DFT results

Formula	Symmetry	measured	Functional	Calculated E_gap [eV]
MgSb₂SiTe₆	P3̄	-	r²SCAN+rVV10	0.00
ThMn₃Au₂	P6/mmm	-	DFT (r2SCAN)	0.00
SnVF₄	P2₁/c	-	r²SCAN+U+rVV10	0.81
Ba3GaTiN4	Pnna	-	DFT (r2SCAN)	0.00
MnO₂ (manganese(IV) oxide)	P3̄1m	MnO2 (pyrolusite, P42/mnm): band gap = 0.25 eV	hybrid DFT (HSE06)	2.10
Li2TiF6	P42/mnm	-	hybrid DFT (HSE06)	6.79
CaSeO₄ (calcium selenate)	Pbcn	-	hybrid DFT (HSE06)	4.25
RuNbO₅	P1̄	-	r²SCAN+rVV10	0.51
Ba₃Sn₃N₄	P4/nmm	-	DFT (r2SCAN)	0.00
LuZrMnB6	Pbam	-	DFT (r2SCAN)	0.00
BaY₃Si₂	C2/m	-	DFT (r2SCAN)	0.00
CeAgSe₂	I4₁md	-	hybrid DFT (HSE06)	1.50